DFT results

the reaction CHOH* → COH* + H* on Rh(111) was studied in r2SCAN+rVV10//rev-vdW-DF2 (remark: the same calculation in rev-vdW-DF2 missed its lab check; the slab's lower magnetic state isn't used; the top lies below the separated reactants or products), where its activation barrier from the adsorbed reactant equals -0.04 eV.